DFT results

Within ωB97X-D3(BJ), gaseous PdOBr (name: bromooxopalladium) is found to have a Hirshfeld charge on the Pd atom of 0.68 e, a Hirshfeld charge on the O atom of -0.25 e, a Hirshfeld charge on the Br atom of -0.43 e, a Hirshfeld spin population on the Pd atom of 1.50, a Hirshfeld spin population on the O atom of 1.32 and a Hirshfeld spin population on the Br atom of 0.17.

the reaction SiH3* → SiH2* + H* on Si-terminated PtSi(011) (axes b < a < c) was studied in r2SCAN+rVV10//rev-vdW-DF2 (remark: not checked against measurements), where its reaction energy (each species adsorbed separately) equals -0.41 eV.

Within r2SCAN, an O atom (neighbours Ga at 1.86 Å (which has 5 O), Zn at 1.96 Å (4 O), In at 2.08 Å (6 O); 2.16 Å from the defect) at an O vacancy (charge +2; the missing O was bonded to 2 In and 1 Ga; nearest metals In at 2.2 Å, In at 2.5 Å, Ga at 3.0 Å, Ga at 3.1 Å and In at 3.3 Å) in a-InGaZnO (In:Ga:Zn = 3:1:2) (remark: not checked against measurements; a learned potential made the glass; includes a lasting rearrangement of the glass; without the cell's charged background, about 0.2 eV higher per unit of positive charge; with the core hole its sign may differ) is found to have an initial-state O 1s binding-energy shift (relative to its element's mean in the defect-free film) of -0.09 eV and an initial-state O 1s binding-energy shift (relative to the same atom without the defect) of -0.49 eV.

Within r2SCAN+rVV10, zinc- and silicon-codoped wurtzite GaN, with 16.7% and 16.7% of cation sites occupied, respectively ((0001)-oriented film at 0% biaxial strain, single Ga₃₂Zn₈Si₈N₄₈ special quasirandom structure) is found to have a volume per cation site of 22.01 Å³, a c/a ratio of 1.629, a mean internal parameter u of 0.3763 and a mean in-plane stress (positive if tensile) of 0.0 GPa.

Within ωB97M-V/SMD//B3LYP-D4, the aqueous cleavage of the Si-Si bond of SiH(SiH3)(OH)-SiH3 (a cluster model of silicon) by F⁻ (3 further explicit waters, etchant at 1 mol/L, associative path) (remark: this method missed its lab check; rough, as its top isn't a saddle) is found to have a gas-phase electronic part of the Gibbs energy barrier at 25 °C of -94.3 kJ/mol, a continuum solvation part of the Gibbs energy barrier at 25 °C of 80.8 kJ/mol, a zero-point part of the Gibbs energy barrier at 25 °C of 8.8 kJ/mol, a thermal enthalpy part of the Gibbs energy barrier at 25 °C of -4.1 kJ/mol and an entropic (-TΔS) part of the Gibbs energy barrier at 25 °C of 63.5 kJ/mol.

An interstitial C atom in gallium arsenide (charge 0, spin 1, about Cs symmetry, nucleus: Ga with 1 C at 1.97 Å and 3 As at 2.43 to 2.54 Å, 1.97 Å from the atom with the most spin, the lower in isotropic coupling's size of 2 such) was studied in DD-PBE0 on HSE06 geometries (remark: the isotropic part lacks core polarization), where its isotropic ⁶⁹Ga hyperfine coupling a equals 88.0 MHz and its axial ⁶⁹Ga hyperfine coupling b (A∥ = a + 2b) equals 4.11 MHz.

the aqueous half-reaction [WO(OH)2(H2O)3]⁺ + e⁻ ⇌ [W(OH)4(H2O)2] was studied in ωB97M-V/SMD//B3LYP-D4 with 12 explicit outer waters (remark: the method's mean absolute error on like measurements is 0.19 V), where its standard reduction potential vs SHE equals -0.97 V.

the product complex of the gas-phase protolysis MoCp(CO)2(NO) + N2H4 → Mo(NH2NH)(CO)2(NO) + CpH (multiplicity = 1) was studied in ωB97X-D3(BJ), where its H-C distance (bond that the reaction forms) equals 1.10 Å and its H-C Mayer bond order (bond that the reaction forms) equals 0.92.

Within RPBE//r2SCAN+rVV10, the removal of one surface atom as AlF3(g) on fluorinated α-Al₂O₃(0001) with a bridging F coverage of 15.3 per nm², in which 4.4 O per nm² have been replaced by 2 F each (1.37 nm^2 surface supercell) (remark: not checked against measurements; a rebuilt layer, which a real surface needn't reach; an upper bound) is found to have a removal energy (at the easiest site found, with any ligands taken from the surface) of 1.62 eV.

CH₂CCH₂ on the Mo/Si-terminated (110) surface of tetragonal MoSi₂ was studied in rev-vdW-DF2, where its shortest bond from adsorbate C to surface Si equals 1.88 Å, its shortest bond from adsorbate C to surface Mo equals 2.39 Å, its shortest bond from adsorbate H to surface Mo equals 2.14 Å, its longest C-H bond length within the adsorbate equals 1.15 Å and its longest C-C bond length within the adsorbate equals 1.49 Å.

Mo(NH₂)Cl₂* → Mo(NH₂)Cl* + Cl* on the Mo/N-terminated β-Mo₂N(001) surface was studied in r2SCAN+rVV10//rev-vdW-DF2 (remark: the same calculation in rev-vdW-DF2 missed its lab check), where its activation barrier from the adsorbed reactant equals 0.04 eV.

substitutional Au on the Ta site in amorphous TaC (sample mean, one value per site) was studied in r2SCAN (remark: not checked against measurements; a learned potential made the glass; some hops end in hardly any well; other atoms move most in some hops; some hops don't start from their lowest state; sites were chosen for an easy hop of the host's atom), where its barrier to hop into a neighbouring Ta vacancy equals 0.35 eV.

Within transition-state theory on ωB97M-V//r2SCAN+rVV10, the reaction Ru(PhEt)(Et-chd) → Ru(PhEt)* + Et-chd (Ru(PhEt)(Et-chd) = (1-ethyl-1,4-cyclohexadiene)(ethylbenzene)ruthenium) at a full inhibitor layer of bis(dimethylamino)dimethylsilane (bound by SiMe2(NMe2)2 + H* → SiC4H12N* + C2H7N; 0.7 per nm²) on methylated a-SiO₂ (SiOCH model) with 2.8 Si-CH₃ and 1.4 OH per nm² (1.45 nm² slab cell, gas phase at 10 Pa) (remark: not checked against measurements; a spectator ligand has slipped on or left its metal; no saddle was found; one patch of a glass that a learned potential made; the products lie above the transition state; the slab may have a lower form; with estimated vibrations) is found to have a log10 of the net rate per site in s⁻¹, ignoring competing reactions (150 °C) of -35.9, a log10 of the net rate per site in s⁻¹, ignoring competing reactions (250 °C) of -29.0 and a log10 of the net rate per site in s⁻¹, ignoring competing reactions (350 °C) of -24.3.

Within scalar-relativistic Hartree-Fock, an isolated pair of neutral S and Os atoms (lowest electronic state found, relative to the separate atoms) (remark: not checked against measurements) is found to have an interaction energy (0.7 Å apart) of 550.8 eV, an interaction energy (0.8 Å apart) of 336.9 eV and an interaction energy (0.9 Å apart) of 207.5 eV.

The reaction Al-O + H2O → Al-OH + H-O of one molecule with one Al-O bond in amorphous phase of Zr₂Al₂O₇ (at one 1.81 Å bond picked for a low transition state, with the attacked Al bonded to 5 O, and the leaving O to 1 Al and 2 Zr at angles of 101° and 125° to the bond, at the transition state) was studied in r2SCAN+rVV10 (remark: a learned potential made the glass; other bonds change too; the attacked bond doesn't fully break), where its imaginary wavenumber with the rest of the glass held still equals 529 cm-1, its distance from the attacked Al to the leaving O equals 1.92 Å, its distance from the attacked Al to the molecule's O equals 2.07 Å, its distance from the molecule's O to the transferred H equals 1.14 Å and its distance from the leaving O to the transferred H equals 1.30 Å.

the second transition state for Al–O bond cleavage in Al(OH)₂(H₂O)-OAl(OH)₂(H₂O) (Al₂O₃ cluster model) by H₂SO₄ in aqueous solution (3 further explicit waters, etchant at 1 mol/L, its parts already together, a path on which the metal first binds the new group; at this point: Al-O breaks and 2 H transfers) was studied in B3LYP-D4/C-PCM, where its Al-O distance (bond to the leaving group) equals 2.203 Å and its magnitude of the imaginary frequency equals 519 cm-1.